Computed values

| Formula | Space group | Case | Method | Remark | Result |
|---|---|---|---|---|---|
| Si (silicon) | Fd3̄m | (111) cleavage with Sn replacing Si atoms at the fracture plane, 1.95 Sn per nm² or 1 per 4 primitive cells of the plane, neutral cell, cut between atomic planes 2.36 Å apart | r2SCAN+rVV10 on r2SCAN geometries | not checked against measurements; may depend on the slab's thickness; less certain, as the guest may lift the face's reconstruction | change in the relaxed work of separation per Sn atom (its segregation energy from the crystal to the new surface, negative if it embrittles) -0.75 eV; relative change in the relaxed work of separation (from the pure crystal's) -7.1 %; relaxed work of separation (both faces together) 3.07 J/m² |
| Fe (iron) | Im3̄m | (110) cleavage with Sn replacing Fe atoms at the fracture plane, 4.55 Sn per nm² or 1 per 4 primitive cells of the plane, neutral cell, cut between atomic planes 1.97 Å apart | r2SCAN+rVV10 on rescaled PBEsol geometries | the same calculation in PBEsol missed its lab check | change in the relaxed work of separation per Sn atom (its segregation energy from the crystal to the new surface, negative if it embrittles) -2.02 eV; relative change in the relaxed work of separation (from the pure crystal's) -24.4 % |